Calculated properties

DFT-r2SCAN gives orthorhombic Y<sub>5</sub>Si<sub>2</sub>Sb<sub>2</sub> [Cmce] a density of 5.26 g/cm³, an energy above competing phases of -8 meV/atom, a cohesive energy of 4.97 eV/atom and a states at Fermi level of 0.69 per eV per atom.

r2SCAN+U gives MnFe3Nb8O24 [P2] a density of 5.36 g/cm³ and an energy above competing phases of 0 meV/atom.

r2SCAN+U predicts that Ba2V3O9 [P21] has a density of 4.54 g/cm³ and an energy above competing phases of -1 meV/atom.

r2SCAN+rVV10 predicts that monoclinic La<sub>5</sub>B<sub>2</sub>N<sub>6</sub> [C2/m] has a density of 6.62 g/cm³, an energy above competing phases of -7 meV/atom, a cohesive energy of 6.41 eV/atom and a states at Fermi level of 0.09 per eV per atom. Experimentally, La5B2N6 (monoclinic) has a density of 6.55 g/cm³ (X-ray density).

DFT-r2SCAN predicts that cubic Co [Fm-3m] (without spin polarization) has a density of 9.85 g/cm³, a cohesive energy of 4.23 eV/atom and a states at Fermi level of 1.856 per eV per atom. Measurements on Co (fcc, Fm-3m) find a density of 8.8 g/cm³ (298 K) and a cohesive energy of 440 kJ/mol (heat of atomization at 298 K).

r2SCAN+rVV10 gives monoclinic Ag<sub>2</sub>HgSiTe<sub>3</sub>Se [Cm] a density of 6.42 g/cm³, an energy above competing phases of 45 meV/atom and a cohesive energy of 2.91 eV/atom.

vdW-DF-cx predicts that monoclinic BiTe<sub>2</sub>Se<sub>6</sub> [C2/m] has a density of 6.42 g/cm³, an energy above competing phases of 59 meV/atom and a states at Fermi level of 0.47 per eV per atom.

rev-vdW-DF2 predicts that tetragonal LaOI [P4/nmm] has a density of 5.95 g/cm³ and an energy above competing phases of -170 meV/atom.

r2SCAN+rVV10 predicts that orthorhombic Ag<sub>2</sub>SiTe<sub>2</sub>S [Cmc2<sub>1</sub>] has a density of 5.56 g/cm³, an energy above competing phases of 98 meV/atom and a cohesive energy of 3.34 eV/atom.

DFT-r2SCAN predicts that tetragonal Na<sub>2</sub>HgGeTe<sub>4</sub> [I-42m] has a density of 5.66 g/cm³, an energy above competing phases of 38 meV/atom and a cohesive energy of 2.46 eV/atom.

DFT-r2SCAN gives Ti3O4 [I4/mmm] a density of 4.97 g/cm³, an energy above competing phases of 40 meV/atom, a cohesive energy of 6.65 eV/atom and a states at Fermi level of 0.30 per eV per atom.

DFT-r2SCAN gives cubic Ca<sub>3</sub>GeN [Pm-3m] a density of 3.12 g/cm³.

DFT-PBEsol predicts that tetragonal tantalum molybdenum nitride TaMoN [P4/nmm] has a density of 13.27 g/cm³, an energy above competing phases of 1 meV/atom and a states at Fermi level of 0.24 per eV per atom.

DFT-r2SCAN predicts that monoclinic strontium indium phosphide Sr<sub>3</sub>In<sub>2</sub>P<sub>4</sub> [C2/c] has a density of 4.17 g/cm³, an energy above competing phases of 15 meV/atom and a cohesive energy of 3.65 eV/atom. Measurements on Sr3In2P4 (orthorhombic, Pnnm) find a density of 4.28 g/cm³ (X-ray density).

DFT-r2SCAN predicts that orthorhombic Sr-Au-Sn compound Sr<sub>3</sub>Au<sub>4</sub>Sn<sub>4</sub> [Immm] has a density of 8.59 g/cm³, an energy above competing phases of 46 meV/atom, a cohesive energy of 3.58 eV/atom and a states at Fermi level of 0.40 per eV per atom.

r2SCAN+rVV10 predicts that cubic Y-Pb compound YPb<sub>3</sub> [Pm-3m] has a density of 10.48 g/cm³, an energy above competing phases of 13 meV/atom, a cohesive energy of 3.80 eV/atom and a states at Fermi level of 0.64 per eV per atom.

DFT-r2SCAN gives monoclinic magnesium zinc oxide Mg<sub>5</sub>ZnO<sub>6</sub> [C2/m] a density of 4.18 g/cm³, an energy above competing phases of 15 meV/atom and a cohesive energy of 4.99 eV/atom.

r2SCAN+U gives tetragonal barium gadolinium copper oxide Ba<sub>2</sub>GdCu<sub>3</sub>O<sub>6</sub> [P4/mmm] a density of 6.70 g/cm³ and an energy above competing phases of -15 meV/atom.

r2SCAN+rVV10 gives orthorhombic GaPSe<sub>2</sub>S<sub>2</sub> [P222] a density of 3.34 g/cm³, an energy above competing phases of 54 meV/atom and a cohesive energy of 3.40 eV/atom.

DFT-r2SCAN predicts that orthorhombic hafnium titanium phosphide HfTi<sub>2</sub>P [Cmcm] has a density of 7.66 g/cm³, an energy above competing phases of -23 meV/atom, a cohesive energy of 5.72 eV/atom and a states at Fermi level of 0.71 per eV per atom.

r2SCAN+rVV10 predicts that hexagonal Ba<sub>10</sub>Ge<sub>7</sub>O<sub>3</sub> [P-6m2] has a density of 5.30 g/cm³, an energy above competing phases of 52 meV/atom, a cohesive energy of 4.28 eV/atom and a states at Fermi level of 0.36 per eV per atom.

DFT-r2SCAN predicts that rhombohedral Sc<sub>2</sub>(CN<sub>2</sub>)<sub>3</sub> [R-3c] has a density of 2.35 g/cm³, an energy above competing phases of -66 meV/atom and a cohesive energy of 6.29 eV/atom.

r2SCAN+rVV10 predicts that monoclinic Ag<sub>2</sub>CdSiTe<sub>2</sub>Se<sub>2</sub> [C2] has a density of 5.73 g/cm³ and a cohesive energy of 3.15 eV/atom.

DFT-r2SCAN predicts that Ho4S3 [R-3m] has a density of 7.96 g/cm³ and a states at Fermi level of 0.34 per eV per atom.

DFT-r2SCAN gives orthorhombic titanium copper germanide Ti<sub>2</sub>CuGe<sub>4</sub> [Cmcm] a density of 6.95 g/cm³, an energy above competing phases of 23 meV/atom, a cohesive energy of 4.48 eV/atom and a states at Fermi level of 0.33 per eV per atom.

DFT-r2SCAN predicts that orthorhombic chromium oxide CrO<sub>2</sub> [Pnma] has a density of 4.50 g/cm³, an energy above competing phases of 71 meV/atom and a cohesive energy of 5.17 eV/atom. Measurements on CrO2 (P42/mnm) find a density of 4.9 g/cm³ and a cohesive energy of 5.16 eV per atom.

DFT-r2SCAN gives trigonal Pr<sub>3</sub>AsSe<sub>2</sub> [P-3m1] a density of 6.55 g/cm³, an energy above competing phases of 12 meV/atom and a states at Fermi level of 0.41 per eV per atom.

DFT-r2SCAN gives monoclinic zinc arsenide ZnAs<sub>2</sub> [P2<sub>1</sub>/c] a density of 5.12 g/cm³, an energy above competing phases of -91 meV/atom and a cohesive energy of 2.63 eV/atom. In experiments on it, the density is 5.08 g/cm³.

DFT-r2SCAN gives orthorhombic Ti-Nb-In compound TiNb<sub>4</sub>In [Cmmm] a density of 8.11 g/cm³, an energy above competing phases of 1 meV/atom, a cohesive energy of 5.56 eV/atom and a states at Fermi level of 0.74 per eV per atom.

r2SCAN+rVV10 predicts that MgGaAlSe4 [I-4] has a density of 4.13 g/cm³, an energy above competing phases of 1 meV/atom and a cohesive energy of 3.81 eV/atom.

DFT-r2SCAN gives cubic SrTiO3 [Pm-3m] a density of 5.11 g/cm³, an energy above competing phases of -46 meV/atom and a cohesive energy of 6.44 eV/atom. In the lab, it shows a density of 5.122 g/cm³ (293 K).

DFT-r2SCAN predicts that half-Heusler NbCoGe has a density of 8.18 g/cm³, an energy above competing phases of -185 meV/atom and a cohesive energy of 5.52 eV/atom.